Formula, Space group, Theory, Density of electronic states g(E) within roughly 0.2 eV on either side of the Fermi level [states/eV per atom]
WMo3, Pmma, revPBE, 0.566